Calculated properties

With HSE06 on r2SCAN geometries, we obtain for an O atom (bonded to 2 In and 1 Zn; 2.74 Å from the defect) at an O vacancy holding one H (charge +1; as H on metal; the missing O was bonded to 2 In and 1 Zn; nearest metals In at 1.7 Å, In at 2.4 Å, Ga at 3.1 Å, Zn at 3.3 Å and In at 3.6 Å) in amorphous InGaZnO4 of low density (4.75 g/cm³) (remark: such values missed their lab check; a learned potential made the glass) a ¹⁷O quadrupolar coupling constant C_Q of 5.33 MHz.